Simulation summary

gas-phase reaction MoOCl4 + Si(O)(OSiH3)2 → MoO(OSiCl(OSiH3)2)Cl3, second reactant: a molecular model of a silanone, which is an Si=O; surface modeled: silica
functional: collision theory for hard spheres 5 Å across
remark: not checked against measurements; no saddle was found, and the real rate may be far lower
common logarithm of an upper bound on the second-order rate coefficient in cm³ molecule⁻¹ s⁻¹ at 100 °C in the infinite-pressure limit: -9.6
common logarithm of an upper bound on the second-order rate coefficient in cm³ molecule⁻¹ s⁻¹ at 200 °C in the infinite-pressure limit: -9.6
common logarithm of an upper bound on the second-order rate coefficient in cm³ molecule⁻¹ s⁻¹ at 300 °C in the infinite-pressure limit: -9.5
common logarithm of an upper bound on the second-order rate coefficient in cm³ molecule⁻¹ s⁻¹ at 400 °C in the infinite-pressure limit: -9.5

gas-phase ligand-exchange reaction Ga(CH₃)₃ + Al(CH₃)₂Cl → Ga(CH₃)₂Cl + Al(CH₃)₃
functional: collision-limit rate theory on PW6B95-D3(BJ)//ωB97X-D3(BJ)
remark: not checked against measurements; no saddle was found, and the real rate may be far lower
common logarithm of an upper bound on the second-order rate coefficient in cm³ molecule⁻¹ s⁻¹ at 100 °C in the infinite-pressure limit: -12.5
common logarithm of an upper bound on the second-order rate coefficient in cm³ molecule⁻¹ s⁻¹ at 200 °C in the infinite-pressure limit: -11.9
common logarithm of an upper bound on the second-order rate coefficient in cm³ molecule⁻¹ s⁻¹ at 300 °C in the infinite-pressure limit: -11.4
common logarithm of an upper bound on the second-order rate coefficient in cm³ molecule⁻¹ s⁻¹ at 400 °C in the infinite-pressure limit: -11.1

gas-phase ligand-exchange reaction Al(CH₃)₂Cl + BH₃ → AlH(CH₃)Cl + BH₂CH₃
functional: collision-limit rate theory on CCSD(T)//ωB97X-D3(BJ)
remark: not checked against measurements; no saddle was found, and the real rate may be far lower; the pair may be trapped as a complex
common logarithm of an upper bound on the second-order rate coefficient in cm³ molecule⁻¹ s⁻¹ at 100 °C in the infinite-pressure limit: -9.2
common logarithm of an upper bound on the second-order rate coefficient in cm³ molecule⁻¹ s⁻¹ at 200 °C in the infinite-pressure limit: -9.2
common logarithm of an upper bound on the second-order rate coefficient in cm³ molecule⁻¹ s⁻¹ at 300 °C in the infinite-pressure limit: -9.1
common logarithm of an upper bound on the second-order rate coefficient in cm³ molecule⁻¹ s⁻¹ at 400 °C in the infinite-pressure limit: -9.1

gas-phase reaction MoOF4 + Si(O)(OSiH3)2 → MoO(OSiF(OSiH3)2)F3, second reactant: a molecular model of a silanone, which is an Si=O; surface modeled: silica
functional: collision theory for hard spheres 5 Å across
remark: not checked against measurements; no saddle was found, and the real rate may be far lower
common logarithm of an upper bound on the second-order rate coefficient in cm³ molecule⁻¹ s⁻¹ at 100 °C in the infinite-pressure limit: -9.6
common logarithm of an upper bound on the second-order rate coefficient in cm³ molecule⁻¹ s⁻¹ at 200 °C in the infinite-pressure limit: -9.6
common logarithm of an upper bound on the second-order rate coefficient in cm³ molecule⁻¹ s⁻¹ at 300 °C in the infinite-pressure limit: -9.5
common logarithm of an upper bound on the second-order rate coefficient in cm³ molecule⁻¹ s⁻¹ at 400 °C in the infinite-pressure limit: -9.5

the gas-phase ligand exchange ZrCl4 + Al(C2H5)3 → Zr(C2H5)Cl3 + Al(C2H5)2Cl
functional: collision-limit rate theory on r2SCAN-D4//ωB97X-D3(BJ)
remark: not checked against measurements; no saddle was found, and the real rate may be far lower
common logarithm of an upper bound on the second-order rate coefficient in cm³ molecule⁻¹ s⁻¹ at 100 °C in the infinite-pressure limit: -9.7
common logarithm of an upper bound on the second-order rate coefficient in cm³ molecule⁻¹ s⁻¹ at 200 °C in the infinite-pressure limit: -9.6
common logarithm of an upper bound on the second-order rate coefficient in cm³ molecule⁻¹ s⁻¹ at 300 °C in the infinite-pressure limit: -9.6
common logarithm of an upper bound on the second-order rate coefficient in cm³ molecule⁻¹ s⁻¹ at 400 °C in the infinite-pressure limit: -9.5

gas-phase ligand-exchange reaction ZrF₄ + Zn(C₂H₅)₂ → Zr(C₂H₅)F₃ + Zn(C₂H₅)F
functional: collision-limit rate theory on PW6B95-D3(BJ)//ωB97X-D3(BJ)
remark: not checked against measurements; no saddle was found, and the real rate may be far lower
common logarithm of an upper bound on the second-order rate coefficient in cm³ molecule⁻¹ s⁻¹ at 100 °C in the infinite-pressure limit: -22.3
common logarithm of an upper bound on the second-order rate coefficient in cm³ molecule⁻¹ s⁻¹ at 200 °C in the infinite-pressure limit: -19.3
common logarithm of an upper bound on the second-order rate coefficient in cm³ molecule⁻¹ s⁻¹ at 300 °C in the infinite-pressure limit: -17.4
common logarithm of an upper bound on the second-order rate coefficient in cm³ molecule⁻¹ s⁻¹ at 400 °C in the infinite-pressure limit: -16.0

gas-phase ligand-exchange reaction TiCl₄ + BH₃ → TiHCl₃ + BH₂Cl
functional: collision-limit rate theory on ωB97M-V//ωB97X-D3(BJ)
remark: not checked against measurements; no saddle was found, and the real rate may be far lower
common logarithm of an upper bound on the second-order rate coefficient in cm³ molecule⁻¹ s⁻¹ at 100 °C in the infinite-pressure limit: -16.4
common logarithm of an upper bound on the second-order rate coefficient in cm³ molecule⁻¹ s⁻¹ at 200 °C in the infinite-pressure limit: -14.6
common logarithm of an upper bound on the second-order rate coefficient in cm³ molecule⁻¹ s⁻¹ at 300 °C in the infinite-pressure limit: -13.3
common logarithm of an upper bound on the second-order rate coefficient in cm³ molecule⁻¹ s⁻¹ at 400 °C in the infinite-pressure limit: -12.5

the gas-phase ligand exchange HfF4 + AlH(CH3)2 → HfHF3 + Al(CH3)2F
functional: collision-limit rate theory on CCSD(T)//ωB97X-D3(BJ)
remark: not checked against measurements; no saddle was found, and the real rate may be far lower; one step's saddle wasn't found in DFT; the pair may be trapped as a complex
common logarithm of an upper bound on the second-order rate coefficient in cm³ molecule⁻¹ s⁻¹ at 100 °C in the infinite-pressure limit: -11.3
common logarithm of an upper bound on the second-order rate coefficient in cm³ molecule⁻¹ s⁻¹ at 200 °C in the infinite-pressure limit: -10.7
common logarithm of an upper bound on the second-order rate coefficient in cm³ molecule⁻¹ s⁻¹ at 300 °C in the infinite-pressure limit: -10.4
common logarithm of an upper bound on the second-order rate coefficient in cm³ molecule⁻¹ s⁻¹ at 400 °C in the infinite-pressure limit: -10.1

homogeneous gas-phase protolytic reaction between AlCl₃ and CH₃OH producing Al(CH₃O)Cl₂ and HCl
functional: collision-limit rate theory on PW6B95-D3(BJ)//ωB97X-D3(BJ)
remark: the same calculation in ωB97M-V missed its lab check on rates; no saddle was found, and the real rate may be far lower; the pair may be trapped as a complex
common logarithm of an upper bound on the second-order rate coefficient in cm³ molecule⁻¹ s⁻¹ at 100 °C in the infinite-pressure limit: -11.7
common logarithm of an upper bound on the second-order rate coefficient in cm³ molecule⁻¹ s⁻¹ at 200 °C in the infinite-pressure limit: -11.2
common logarithm of an upper bound on the second-order rate coefficient in cm³ molecule⁻¹ s⁻¹ at 300 °C in the infinite-pressure limit: -10.9
common logarithm of an upper bound on the second-order rate coefficient in cm³ molecule⁻¹ s⁻¹ at 400 °C in the infinite-pressure limit: -10.7